Simulation summary

paraelectric antimony sulphoiodide was studied in r²SCAN+D4, where its net magnetic moment equals 0.00 μB/atom. BaPaTaO6 (F-43m) was studied in DFT (r2SCAN), where its net magnetic moment equals 0.00 μB/atom. SrGa2Se4 (Cccm) was studied in DFT (PBE), where its net magnetic moment equals 0.00 μB/atom. EuTiN2 (Pmmn) was studied in DFT (r2SCAN), where its net magnetic moment equals 1.74 μB/atom. Within hybrid DFT (HSE06), RbBiF6 (R-3) is found to have a net magnetic moment of 0.00 μB/atom. Within DFT (r2SCAN), Th4N4Se3 (Amm2, No. 38) is found to have a net magnetic moment of 0.00 μB/atom. Within hybrid DFT (HSE06), Na5Sm2NbO8 (P2/m, No. 10) (remark: 4f moments left out) is found to have a net magnetic moment of 0.00 μB/atom. Within DFT (r2SCAN), CaCdF4 (R-3m) is found to have a net magnetic moment of 0.00 μB/atom. Within DFT (r2SCAN), VGa3 (C2/m, No. 12) is found to have a net magnetic moment of 0.00 μB/atom. Zr6RuSn2 (P-62m) was studied in DFT (r2SCAN), where its net magnetic moment equals 0.00 μB/atom. Mn2O3 (manganic oxide) (Pmmn, No. 59) was studied in r²SCAN+U, where its net magnetic moment equals 0.00 μB/atom. SbSeI (Pnma) was studied in DFT (r2SCAN), where its net magnetic moment equals 0.00 μB/atom. AcCrAsH (P4/nmm, No. 129) was studied in DFT (r2SCAN), where its net magnetic moment equals 0.00 μB/atom. Within r²SCAN+rVV10, LiBaP (P-6m2) is found to have a net magnetic moment of 0.00 μB/atom. Within DFT (PBE), BeB5P3 (P-43m) is found to have a net magnetic moment of 0.00 μB/atom. Li2Sn(OH)6 (lithium hexahydroxostannate) (P-3, No. 147) was studied in r²SCAN+rVV10, where its net magnetic moment equals 0.00 μB/atom. CsYCoSe3 (Cmcm) was studied in r²SCAN+rVV10, where its net magnetic moment equals 0.00 μB/atom. GdPt4In (F-43m, No. 216) was studied in DFT (r2SCAN) (remark: the magnetic order is undecided), where its net magnetic moment equals 1.18 μB/atom. Within DFT (r2SCAN), AgCuS (copper silver sulfide) (Cmcm, No. 63) is found to have a net magnetic moment of 0.00 μB/atom. Within DFT (r2SCAN), BeSO4 (anhydrous beryllium sulfate) (F-43m, No. 216) is found to have a net magnetic moment of 0.00 μB/atom. ZrBe (Cmcm, No. 63) was studied in DFT (PBE), where its net magnetic moment equals 0.00 μB/atom. Within r²SCAN+U+rVV10, FeO(OH)·H2O (Cm) is found to have a net magnetic moment of 0.00 μB/atom. Within DFT (r2SCAN), Si (Im-3m) is found to have a net magnetic moment of 0.00 μB/atom. Within vdW-DF-cx, NaSnN (P63mc) is found to have a net magnetic moment of 0.00 μB/atom. VMnB (Cmcm, No. 63) was studied in DFT (PBE), where its net magnetic moment equals 0.00 μB/atom. Within r²SCAN+U, LiMgFeF6 (Pc, No. 7) is found to have a net magnetic moment of 0.00 μB/atom. Within DFT (r2SCAN), Au2HgIn2Sn (R3m, No. 160) is found to have a net magnetic moment of 0.00 μB/atom. Within DFT (r2SCAN), Sc2O2(SO4) (I-42m, No. 121) is found to have a net magnetic moment of 0.00 μB/atom. In experiments on Fe2O3 (phase not stated), the saturation moment per atom is 0.48 μB (saturation moment at 0 K, printed per Fe atom, ferromagnetic form). Fe2O3 (diiron trioxide) (P-3m1, No. 164) was studied in r²SCAN+U, where its net magnetic moment equals 0.75 μB/atom. HgPtF6 (R-3m) was studied in DFT (r2SCAN), where its net magnetic moment equals 0.00 μB/atom. NpGa2 (C2/m) was studied in DFT (r2SCAN), where its net magnetic moment equals 0.00 μB/atom. Within DFT (r2SCAN), Na2MnVO4 (Pc) is found to have a net magnetic moment of 0.50 μB/atom.